- h-BN (space group P6_3/mmc), uniaxially strained by +2.4% along [1-100]: GFN1-xTB (tight binding) energy relative to the unstrained cell 12.38 meV/atom, uniaxial stress, positive in tension 17.86 GPa
- silver subfluoride (Ag2F) (space group P-3m1): revPBE+D3(BJ) elastic constant C33 226.1 GPa, elastic constant C44 19.72 GPa, Poisson's ratio (Hill average) 0.380, longitudinal speed of sound in a polycrystal 3.822 km/s, transverse speed of sound in a polycrystal 1.679 km/s, elastic Debye temperature 231.1 K
- ZrSnO4 (space group Pc): SCAN hole mass (harmonic mean over directions) 2.532 m_e
- LaO (space group Fm-3m), lattice fixed to that of CeO: PBEsol bulk modulus 222 GPa